First-principles data

- HfTi$_{2}$Nb$_{2}$Sn$_{2}$B$_{8}$ (P$\bar{6}$m2): DFT (r2SCAN) volume 11.5 Å³ per atom
- NaNbSe$_{2}$ (P6$_{3}$/mmc): r2SCAN+rVV10 density 5.65 g/cm³, energy above competing phases 12 meV/atom, cohesive energy 4.52 eV/atom
- bismuth indate (R3c): DFT-PBEsol energy of formation -1.43 eV per atom
- BiNiO4 (I41md): DFT (r2SCAN) energy of formation -0.90 eV per atom
- Cd$_{4}$Be$_{3}$Si$_{3}$O$_{12}$Se (P$\bar{4}$3n): DFT (r2SCAN) net moment 0.00 μB per atom
- Ca$_{5}$Au$_{2}$Sb (I4/mcm): DFT (r2SCAN) net moment 0.05 μB per atom
- Pd$_{7}$Se$_{4}$ (P$\bar{4}$3m): DFT (r2SCAN) bulk modulus 103 GPa
- LiSr$_{3}$AlSb$_{2}$Se$_{2}$ (P2/m): r2SCAN+rVV10 net moment 0.00 μB per atom
- ZrSn$_{2}$Te$_{4}$ (Pbam): r2SCAN+rVV10 volume 34.1 Å³ per atom
- LiAg$_{2}$VO$_{4}$ (I$\bar{4}$2m): DFT (r2SCAN) density 5.33 g/cm³, energy above competing phases 30 meV/atom, cohesive energy 4.58 eV/atom
- zircon-type scandium vanadate: r2SCAN+U energy of formation -3.07 eV per atom
- Rb2CdO2 (I4/mmm), (101) surface: DFT (r2SCAN) surface energy 0.31 J/m²